When MoP in I4<sub>1</sub>md is calculated with WC, the density of states N(E) averaged over approximately E<sub>F</sub> ± 0.2 eV is 0.620 states/eV per atom and the mean magnitude of the group velocity on the Fermi surface is 3.894 10⁵ m/s.

We ran rVV10 on C<sub>4</sub>H<sub>6</sub>N<sub>6</sub>Se<sub>3</sub> in C2/c and found that its theoretical E<sub>gap</sub> is 1.06 eV.

When Cd<sub>3</sub>Zn<sub>5</sub>S<sub>6</sub>Te<sub>2</sub> in P3m1 (+1.6% biaxial strain in the (0001) plane) is calculated with TPSSh, the theoretical E<sub>gap</sub> is 1.11 eV.

We ran GGA-PBEsol on WAg2Ni2 in C2/m and found that its density of states N(E) averaged over approximately E<sub>F</sub> ± 0.2 eV is 0.357 states/eV per atom.

When TaNbPd<sub>3</sub> in P4mm is calculated with PET-OMat-S (machine-learned potential), the bulk modulus B<sub>0</sub> is 188 GPa.

When La<sub>2</sub>Pd<sub>4</sub>Pt<sub>2</sub>Si in C2/m is calculated with r2SCAN meta-GGA, the theoretical E<sub>gap</sub> is 0.00 eV.

We ran r2SCAN meta-GGA on Ti<sub>2</sub>Co<sub>3</sub>NiAl<sub>10</sub> in Amm2 and found that its cell parameter a is 5.493 Å, its lattice parameter b is 5.494 Å, its c-axis length is 14.35 Å, its ρ<sub>calc</sub> is 4.608 g cm⁻³, its avg. NN distance r<sub>NN</sub> is 2.475 Å and its shortest Al–neighbor distance in the first coordination shell is 2.382 Å.

We ran MS-PBEl on Au<sub>2</sub>InSn<sub>4</sub> in R-3m (remark: doubtful) and found that its density of states N(E) averaged over approximately E<sub>F</sub> ± 0.2 eV is 0.413 states/eV per atom.